DFT results

When a freestanding nanowire (growth direction [110], diameter 1.83 nm) of rhodium aluminide (RhAl) [Pm-3m] (84 atoms/cell, cell formula Al42Rh42) is calculated with RPBE on rescaled r²SCAN geometries, the electronic density of states at the Fermi energy, N(EF) is 0.370 states/(eV atom). When boron atoms randomly occupying silicon lattice sites in cobalt disilicide (CoSi2) [Fm-3m] (12.1 defects per 100 lattice sites, i.e. 18% of the Si sublattice) is calculated with LDA on PBEsol geometries (remark: many defects may have changed form on relaxing), the electronic density of states at the Fermi energy, N(EF) is 0.32 states/(eV atom). When amorphous Al2Ca (melt-quenched) is calculated with LDA on PBEsol geometries (remark: a learned potential made the glass), the Fermi-level density of states is 0.49 states/(eV atom) and the energy above the Fd-3m crystal is 0.209 eV/atom. We ran LDA on PBEsol geometries on aluminum atoms randomly occupying molybdenum lattice sites in molybdenum (Mo) [Im-3m] (c = 3.0/100 per lattice site) and found that its electronic density of states at the Fermi energy, N(EF) is 0.56 states/(eV atom).